Crystal, Symmetry, Case, Method, Remark, Result
bare Al(111), -, "band of the bend of CH bonded to two C (mixed with the C-C stretch of CH bonded to two C; bend of CH bonded to two C and Ru; the 3rd highest in wavenumber of 6 such; one mode per cell) at the reacting site after the step RuCp2 → Ru(C5H5)* + C5H5*, 1.1 nm² cell", DFT (PBEsol), such values missed their lab check in r2SCAN+rVV10; the product may have lower forms, harmonic wavenumber 1037 cm-1
baddeleyite (ZrO2), -, "lead replacing zirconium (Pb_{Zr}), charge +1, spin 1/2, about C1 symmetry, nucleus: O with 3 Zr at 2.06 to 2.14 Å, 4.94 Å from the atom with the most spin", hybrid DFT (HSE06), -, principal ¹⁷O hyperfine value (smallest in size) 0.44 MHz; principal ¹⁷O hyperfine value (middle in size) 0.70 MHz; principal ¹⁷O hyperfine value (largest in size) -10.3 MHz; core-polarization part of the isotropic ¹⁷O hyperfine coupling 3.04 MHz
TiTaN2, "I41/amd, #141", "rhenium hopping between interstitial positions, atomically ordered alloy", RPBE on r2SCAN geometries, not checked against measurements, migration barrier (along [100]) 1.30 eV; migration barrier (in all three dimensions) 1.44 eV; solution energy at the highest saddle (against bulk Re) 9.94 eV
hydroxylated monoclinic HfO2(001) (bridging OH density 7.6 nm⁻²), -, "band of the antisymmetric Hf-O stretch of OH bonded to two Hf (mixed with the symmetric Hf-O stretch of OH bonded to two Hf; bend of OH bonded to two Hf; 4 modes per cell), cell area 1.1 nm²", DFT (PBEsol), "not checked against measurements; less sure, as it couples to atoms that were held", "infrared intensity (per cell, field normal to the surface) 0.5 km/mol"
Ru, "Fm-3m, #225", "(111)[-1-12] shear loading, all other σij = 0", RPBE, -, true shear stress (at 1.4% shear strain) 1.96 GPa; true shear stress (at 3.5% shear strain) 4.93 GPa; true shear stress (at 7% shear strain) 10.3 GPa
WO3 (amorphous), -, "one N2 molecule, diffusion bottleneck in a single cell, its center 2.89 Å from the closest atom of the guest-free glass, closest contact d(N–O) = 3.00 Å", PBE0-D3(BJ) on r2SCAN+rVV10 geometries, "not checked against measurements; a learned potential made the glass; its cells are open ones, with large voids; what the saddle joins is unconfirmed; a lower path may be missing; the top is approximate, as no saddle converged", "barrier to permeation (highest point of the easiest path through the glass, relative to the free gas) -0.16 eV"
beta-Si3N4, "P63/m, #176", "vanadium replacing silicon, charge 0, spin 1/2, about Cs symmetry, nucleus: Si with 4 N at 1.72 to 1.74 Å, 3.05 Å from the atom with the most spin, mean of 2 alike", hybrid DFT (HSE06), the isotropic part lacks core polarization, isotropic ²⁹Si hyperfine coupling a -20.0 MHz; axial ²⁹Si hyperfine coupling b (A∥ = a + 2b) -1.17 MHz
Pb on Ga's site in free-standing monolayer GaS, -, -, rev-vdW-DF2, such values missed their lab check, transition level above valence band (+1/0) 1.14 eV; transition level below conduction band (+1/0) 1.29 eV; transition level relative to the vacuum level (+1/0) -5.30 eV; transition level above valence band (0/-1) 1.71 eV; transition level below conduction band (0/-1) 0.72 eV; transition level relative to the vacuum level (0/-1) -4.73 eV